PBEsol on r2SCAN+rVV10 geometries run on free-standing (-111) slab of monoclinic (P21/c) ZrO2 with 6 cation layers, 2 H2O per face per 44 Å² cell, 1 Sr_Zr and 1 O vacancy, dopants in the central layers (remark: not checked against measurements) finished: E_sol vs. SrO (rock salt, consumed) and ZrO2 (monoclinic, released) = 1.371 eV per Sr
PBEsol on r2SCAN+rVV10 geometries run on freestanding Hf0.5Zr0.5O2 membrane with (010) faces and 6 cation layers, derived from the polar oIII polymorph (Pca2_1), polar axis along c, Hf and Zr occupying alternate planes, 2×1 surface supercell, bare, 1 Sr dopant(s) on Hf sites + 1 O vacancy per 53 Å², dopants in the central layers of the film (remark: not checked against measurements; includes a lasting rearrangement of the host; includes a rearrangement of a face) finished: E_sol vs. SrO (rock salt, consumed) and HfO2 (monoclinic, released) = -0.084 eV per Sr, magnitude of the change in the vacuum-level step ΔE_vac due to doping = 1.16 eV